| compound | space group | system | theory | result | experiment |
|---|---|---|---|---|---|
| SrNiHf2O6 | P212121 | - | r2SCAN+U | ρ 7.77 g/cm³; formation energy with respect to competing phases 65 meV per atom | - |
| RuNiW | P2₁/m, monoclinic | - | r2SCAN meta-GGA | ρ 14.34 g/cm³; cohesive energy of the solid 6.32 eV atom⁻¹; N(EF) 0.609 per eV per atom | - |
| MnFeO₅P | P4₁22, tetragonal | - | r2SCAN+U | ρ 4.00 g/cm³ | - |
| VScCoS₄ | Imma, orthorhombic | - | r2SCAN+rVV10 | ρ 3.59 g/cm³; formation energy with respect to competing phases 58 meV per atom; cohesive energy of the solid 5.12 eV atom⁻¹; N(EF) 0.06 per eV per atom | - |
| YBi2SbO7 | Amm2 | no spin | r2SCAN meta-GGA | ρ 7.92 g/cm³; cohesive energy of the solid 4.82 eV atom⁻¹ | - |
| Sn | I4/mmm, tetragonal | nonmagnetic calculation | r2SCAN meta-GGA | ρ 6.38 g/cm³; cohesive energy of the solid 3.11 eV atom⁻¹; N(EF) 0.472 per eV per atom | Sn (I41/amd): cohesive energy = 300.7 kJ/mol (formation enthalpy of monatomic gas); Sn (white, I41/amd): density = 7.304 g/cm³ (293.15 K) |
| NaTlRhMo2O3(PO4)3 | Pmn21 | - | r2SCAN+U | ρ 4.69 g/cm³; formation energy with respect to competing phases 41 meV per atom | - |
| Zn₈Cd₁₄Ag₂₂S₉ | P4̄m2, tetragonal | - | r2SCAN+rVV10 | ρ 7.88 g/cm³; formation energy with respect to competing phases 41 meV per atom | - |
| ordered La₂GaSb₀.₅P₀.₅ | Amm2, orthorhombic | - | SCAN | ρ 5.76 g/cm³; N(EF) 0.53 per eV per atom | - |
| GeSe | P6₃mc, hexagonal | - | optB86b-vdW | ρ 5.14 g/cm³; formation energy with respect to competing phases 38 meV per atom; N(EF) 0.08 per eV per atom | GeSe (orthorhombic, Pnma): density = 5.52 g/cm³ |
| SnGaZnSb₃ | I4̄, tetragonal | - | r2SCAN+rVV10 | ρ 5.68 g/cm³; formation energy with respect to competing phases 3 meV per atom; cohesive energy of the solid 2.88 eV atom⁻¹ | - |
| CoFeTi₂Si | Cm, monoclinic | - | r2SCAN meta-GGA | ρ 6.04 g/cm³; formation energy with respect to competing phases 65 meV per atom; cohesive energy of the solid 5.20 eV atom⁻¹; N(EF) 0.54 per eV per atom | - |
| CaLiGe₃ | P3̄m1, trigonal | - | DFT (PBEsol) | ρ 4.23 g/cm³; formation energy with respect to competing phases 39 meV per atom; N(EF) 0.14 per eV per atom | - |
| SrGa2As2O7 | R32 | - | r2SCAN meta-GGA | ρ 4.18 g/cm³; formation energy with respect to competing phases 10 meV per atom; cohesive energy of the solid 4.77 eV atom⁻¹ | - |
| Sr₄O₃ | P4/nmm, tetragonal | - | r2SCAN meta-GGA | ρ 4.05 g/cm³; formation energy with respect to competing phases 28 meV per atom; cohesive energy of the solid 4.77 eV atom⁻¹; N(EF) 0.19 per eV per atom | - |
| Ga₆CdGeAs₈ | F4̄3m, cubic | - | DFT-LDA | ρ 5.49 g/cm³; formation energy with respect to competing phases 42 meV per atom; N(EF) 0.08 per eV per atom | - |